1. clean Pt(111) vs. amorphous HfO2 with 6.7 OH/nm², initial uptake of MoO2Cl2 after the inhibitor acetylacetone (enol) (100 Pa; a full layer wherever it stays), precursor gas at 10 Pa: transition-state theory on optB88-vdW//r2SCAN+rVV10 (no better than guessing on published processes) (remark: r2SCAN+rVV10 missed its lab check on sticking probabilities; first steps on ideal surfaces, not a film's selectivity; one patch of a glass that a learned potential made; the limits are for a further step that takes 1 s or no time; this approach missed its lab check on selectivity; uptake on HfO2 is rough; uptake on Pt(111) may be too high) log10 uptake-rate ratio, Pt(111) over HfO2, at 250 °C (lower bound) -2.2, upper limit of log10 of the uptake rate on Pt(111) over that on HfO2 at 250 °C 4.9